DFT results

- ZrAuIn in F-43m: r2SCAN elastic stiffness C11 179 GPa, elastic stiffness C12 88.8 GPa, elastic stiffness C44 64.7 GPa
- La6Si7Br3 in Pmmn: r2SCAN elastic stiffness C11 99.2 GPa, elastic stiffness C12 39.5 GPa, elastic stiffness C13 39.3 GPa, elastic stiffness C22 98.9 GPa, elastic stiffness C23 37.9 GPa, elastic stiffness C33 110 GPa
- Sr5Ti2N6 in C2/c: r2SCAN elastic stiffness C44 33.9 GPa, elastic stiffness C55 30.4 GPa, elastic stiffness C66 26.9 GPa, elastic stiffness C15 4.7 GPa, elastic stiffness C25 4.1 GPa, elastic stiffness C35 -14.7 GPa
- MgNb2O6 in C2/m: r2SCAN elastic stiffness C44 31.6 GPa, elastic stiffness C55 78.4 GPa, elastic stiffness C66 38.3 GPa, elastic stiffness C15 20.0 GPa, elastic stiffness C25 -10.4 GPa, elastic stiffness C35 -6.3 GPa
- CaAuAl3 in I4mm: r2SCAN elastic stiffness C11 127 GPa, elastic stiffness C12 36.6 GPa, elastic stiffness C13 67.1 GPa, elastic stiffness C33 125 GPa, elastic stiffness C44 42.7 GPa, elastic stiffness C66 43.4 GPa
- V2MnRu5 in I4/mmm: r2SCAN elastic stiffness C11 402 GPa, elastic stiffness C12 108 GPa, elastic stiffness C13 236 GPa, elastic stiffness C33 282 GPa, elastic stiffness C44 149 GPa, elastic stiffness C66 65.3 GPa
- BiOsSe in P21/c: r2SCAN elastic stiffness C46 -22.7 GPa
- Fe14O15 in P-1: r²SCAN+U elastic stiffness C44 61.9 GPa, elastic stiffness C55 60.4 GPa, elastic stiffness C66 65.3 GPa, elastic stiffness C14 6.0 GPa, elastic stiffness C15 -6.2 GPa, elastic stiffness C16 -12.1 GPa